DFT results

Crystal	System	Functional	Remark	Formation energy of the most stable site plus percolation barrier for migration, charge +1 [eV]
interstitial hydrogen in amorphous InGaZnO₄ quenched at 3 K/ps	sample #7 (168 atoms), Fermi level at the CBM, relative to ½H₂	HISS	a learned potential made the glass; the activation energy is too high, to judge by measurements	0.71